[r2SCAN meta-GGA] monoclinic Ga6NP3As2 (space group #6), neutral Ga-on-P antisite (GaP) (site 3 of 3), 24-atom cell, from the pure elements (remark: doubtful): ΔE_f = 2.2 eV